| crystal | case | method | remark | O 1s binding energy shift in the initial-state approximation, relative to the O mean in the pristine film [eV] | initial-state O 1s core-level binding energy shift relative to the same atom in the defect-free structure [eV] |
|---|---|---|---|---|---|
| amorphous InGaZnO₄ with a low mass density of 5.24 g cm⁻³ | O atom (bonded to 2 In and 2 Zn; 3.75 Å from the defect) at an O vacancy (charge +2; the missing O was bonded to 1 In, 1 Ga and 1 Zn; nearest metals In at 2.6 Å, Zn at 2.9 Å and Zn at 3.4 Å) | r2SCAN meta-GGA | not checked against measurements; a learned potential made the glass; includes a lasting rearrangement of the glass; without the cell's charged background, about 0.2 eV higher per unit of positive charge; with the core hole its sign may differ | -0.03 | 0.07 |